{"compound": "clean Si(001)-(2×1)", "system": "reaction PH3(g) → PH2* + H* (dissociative adsorption) at neighbouring atoms of two dimers in one row (bare Ge and bare Ge), 2.36 nm² cell", "method": "HSE06-D3(BJ)//r²SCAN+rVV10", "remark": "r2SCAN+rVV10 missed its lab check on barriers; a higher saddle may lie on the way; the path was followed in a higher electronic state", "E_TS relative to separated reactants [eV]": -0.22, "energy barrier of the reverse step [eV]": 1.29}
{"compound": "B3-type AlN with cation-site occupancies of 8.33% Ca and 8.33% Si", "system": "stress-free, one quasi-random Al40Ca4Si4N48 cell", "method": "r2SCAN", "remark": "not checked against measurements", "energy above the wurtzite phase [meV per formula unit]": 28.7}
{"compound": "H interstitial in amorphous In-Ga-Zn-O (In:Ga:Zn = 1:3:6)", "system": "154-atom sample no. 1", "method": "HSE06 + transition-state theory with r²SCAN prefactors", "remark": "a learned potential made the glass; the activation energy is too high, to judge by measurements", "E_a(D) of the defect (q = +1, 100–400 °C) [eV]": 1.20, "log10 of the pre-exponential factor of the diffusion coefficient in cm²/s, q = +1, from 100 to 400 °C": -1.4}
{"compound": "the gas-phase reaction GaMe2(SiMe3) → GaMe2 + SiMe3", "method": "a collision-limit estimate on PBE0-D3(BJ)", "remark": "not checked against measurements", "common logarithm of an upper bound on the high-pressure-limit rate constant in s⁻¹ at 200 °C": -12.4, "common logarithm of an upper bound on the high-pressure-limit rate constant in s⁻¹ at 300 °C": -7.1, "common logarithm of an upper bound on the high-pressure-limit rate constant in s⁻¹ at 400 °C": -3.4}
{"compound": "ZnTe", "space_group": "F4̄3m", "system": "60° perfect dislocation, Burgers vector 1/2⟨110⟩, line along ⟨110⟩, glide plane (111), core structure: glide set, with a 5/7 ring and a single period, dipole array with cores 21 Å apart", "method": "HSE06 on r²SCAN geometries", "remark": "not checked against measurements; the cell has little or no gap, so it may not be converged", "E_core + E_el per unit length, mean of Te and Zn cores [eV/Å]": 0.771}
{"compound": "the reaction Rh(CH2CHCH2)(CO)2* → Rh(CO)2* + CH2CHCH2* on Rh(211)", "method": "RPBE//rev-vdW-DF2", "remark": "an earlier saddle may be higher; the top lies below the separated reactants or products", "activation energy (E_a) relative to the adsorbed reactant state [eV]": -0.15, "E_TS − E(gas-phase reactant) [eV]": -2.45}
{"compound": "gaseous PbOF", "system": "name: fluorooxolead", "method": "ωB97M-V//ωB97X-D3(BJ)", "O 2p contribution to the hole orbital after ionisation without geometry relaxation [%]": 61, "Pb 6s contribution to the hole orbital after ionisation without geometry relaxation [%]": 14, "Pb 6p contribution to the hole orbital after ionisation without geometry relaxation [%]": 14, "F 2p contribution to the hole orbital after ionisation without geometry relaxation [%]": 7, "root-mean-square orbital radius r_rms of the electron removed by vertical ionization [angstrom]": 1.8}
{"compound": "monoclinic HfO2", "space_group": "P21/c", "system": "Ti on Hf's site next to interstitial F, in its lowest form at each charge", "method": "HSE06", "remark": "the supercell may bias an open shell's anisotropy; it may have changed its form; not checked against measurements", "strain-induced shift in formation energy under +2% in-plane biaxial strain on (001), q = -2, E_F = E_VBM [meV]": -68}
{"compound": "the gas-phase ion-pair formation e⁻ + SiH2(OH) → SiH(OH)⁺ + H⁻ + e⁻", "method": "B2GP-PLYP-D3(BJ)//ωB97X-D3(BJ)", "remark": "not checked against measurements", "0 K thermochemical threshold energy [eV]": 10.45}
{"compound": "free-standing (1̄11) slab of monoclinic (P21/c) Hf₀.₅Zr₀.₅O₂ with 8 cation layers", "system": "Hf and Zr in alternate planes, with 4 × (O replaced by 2 F) on each face per 44 Å² cell", "method": "r²SCAN+rVV10", "remark": "not checked against measurements", "average M–O_3c bond length at the lower-vacuum-level surface [angstrom]": 2.06, "average Bader charge of 3-fold cation-coordinated oxygen at the lower-vacuum-level surface [e]": -1.25, "average M–O_4c bond length at the lower-vacuum-level surface [angstrom]": 2.20, "average Bader charge of 4-fold cation-coordinated oxygen at the lower-vacuum-level surface [e]": -1.33}
{"compound": "LiNbO3-type LiTaO₃", "system": "chlorine interstitial", "method": "r2SCAN", "remark": "a lower state may be missing; the spin is unsure", "no. of unpaired electrons for defect charge +5": 0.0, "no. of unpaired electrons for defect charge -1": 0.0}
{"compound": "BN", "space_group": "F-43m", "system": "O on N's site, charge 0, spin 1/2, about Td symmetry, nucleus: B with 4 N at 1.56 to 1.57 Å, 2.56 Å from the atom with the most spin, mean of 12 alike", "method": "HSE06", "remark": "this charge is never the stable one; may not be the lowest state of this charge; not fully relaxed; the cell is far too small for this state", "boron-11 quadrupole coupling constant (QCC) [MHz]": 0.17, "integrated spin magnetization in the atom's Voronoi volume [electrons]": 0.010, "p-orbital spin population in the atom's PAW sphere [electrons]": 0.003}
{"compound": "Si(001)-(2×1):H surface, apart from the reacting sites", "system": "reaction Si2H6(g) → SiH3* + SiH3* (dissociative adsorption) at the two atoms of one dimer (bare Si and bare Si), 2.36 nm² cell", "method": "HSE06-D3(BJ)//r²SCAN+rVV10", "remark": "not checked against measurements", "adsorption energy before reaction (negative if bound) [eV]": -0.64, "product energy referenced to the separated reactants [eV]": -2.89}
{"compound": "gas-phase DI process e⁻ + Ni(C₂H₄)(CO) → 2e⁻ + Ni(CO)⁺ + C₂H₄", "method": "CCSD(T)//ωB97X-D3(BJ)", "remark": "not checked against measurements; a large triples correction", "0 K thermochemical threshold energy [eV]": 9.50}
{"compound": "amorphous indium gallium oxide with an atomic In:Ga ratio of 1:5", "system": "O atom (bonded to 4 Ga at 1.92 to 2.28 Å), defect-free, quenched sample 2", "method": "r2SCAN", "remark": "such values missed their lab check; a learned potential made the glass; the sign means little, as η is near 1", "C_Q(¹⁷O) [MHz]": 1.64, "η_Q": 0.97}
{"compound": "wz-AlN:Mg,Ti with 8.33% Mg and 8.33% Ti as percentages of all cation sites", "system": "(0001) film at +2% biaxial strain, one quasi-random Al40Mg4Ti4N48 cell", "method": "r²SCAN+rVV10", "remark": "the same calculation in HSE06 missed its lab check", "calculated band-gap energy (counting any defect levels) [eV]": 2.2}